Simulation summary

According to r²SCAN on HSE06 geometries, a nearest-neighbor N_O–Si_Al pair in theta-Al2O3 (charge +1, spin 1/2, on the Al site with 4 O at a mean 1.77 Å and the O site with 3 Al at a mean 1.79 Å, about C1 symmetry, nucleus: O with 3 Al at 1.76 to 1.88 Å, 2.73 Å from the atom with the most spin) (remark: in a test radical the isotropic part was over 25% off the all-electron value) has an isotropic ¹⁷O hyperfine constant A_iso of -2.28 MHz and a ¹⁷O anisotropic HFCC A_aniso (A∥ = A_iso + 2A_aniso) of -3.36 MHz.
According to HSE06, a Bi_Hf center in monoclinic HfO2 (charge 0, spin 1/2, about C1 symmetry, nucleus: O with 3 Hf at 2.15 to 2.22 Å, 1 Bi at 2.26 Å and 1 O at 2.47 Å, 2.26 Å from the atom with the most spin) (remark: this charge is never the stable one) has an isotropic ¹⁷O hyperfine constant A_iso of -59.0 MHz, a ¹⁷O anisotropic HFCC A_aniso (A∥ = A_iso + 2A_aniso) of -22.5 MHz, a ¹⁷O nuclear quadrupole coupling e²Qq/h of -2.33 MHz, an asymmetry parameter of the electric-field-gradient (EFG) tensor of 0.19, a N↑ − N↓ in the atom's Voronoi cell of 0.134 electrons and a s contribution to the site's PAW-sphere spin magnetisation of 0.008 electrons.
At the PBEsol on HSE06 geometries level, a nearest-neighbor C_O–Ti_Zr pair in monoclinic ZrO2 in P21/c (charge -1, spin 1/2, on the O site with 4 Zr at a mean 2.21 Å, about C1 symmetry, nucleus: O with 3 Zr at 2.10 to 2.23 Å and 1 Ti at 2.42 Å, 2.66 Å from the atom with the most spin) (remark: this charge is never the stable one) shows an isotropic ¹⁷O hyperfine constant A_iso of -13.0 MHz, a ¹⁷O anisotropic HFCC A_aniso (A∥ = A_iso + 2A_aniso) of -4.38 MHz, a ¹⁷O nuclear quadrupole coupling e²Qq/h of -1.20 MHz and a N↑ − N↓ in the atom's Voronoi cell of 0.030 electrons.
According to r²SCAN on HSE06 geometries, C on O's site next to Si on Hf's site in HfZrO4 in Pc (polar orthorhombic phase, Hf and Zr in alternate (001) planes, charge +1, spin 1/2, on the O site with 2 Hf and 1 Zr at a mean 2.11 Å, about C1 symmetry, nucleus: O with 1 Si at 1.66 Å and 2 Zr at 2.10 to 2.20 Å, 2.76 Å from the atom with the most spin) (remark: in a test radical the isotropic part was over 25% off the all-electron value) has an isotropic ¹⁷O hyperfine constant A_iso of -13.4 MHz and a ¹⁷O anisotropic HFCC A_aniso (A∥ = A_iso + 2A_aniso) of -4.59 MHz.
According to r²SCAN on HSE06 geometries, F on O's site next to Fe on Ga's site in β-Ga2O3 in C2/m (charge 0, spin 2, on the O site with 3 Ga at a mean 1.91 Å and the Ga site with 6 O at a mean 2.00 Å, about C1 symmetry, nucleus: O with 3 Ga at 1.84 to 2.03 Å and 1 Fe at 2.13 Å, 2.13 Å from the atom with the most spin) (remark: in a test radical the isotropic part was over 25% off the all-electron value) has an isotropic ¹⁷O hyperfine constant A_iso of -12.3 MHz and a ¹⁷O anisotropic HFCC A_aniso (A∥ = A_iso + 2A_aniso) of -2.35 MHz.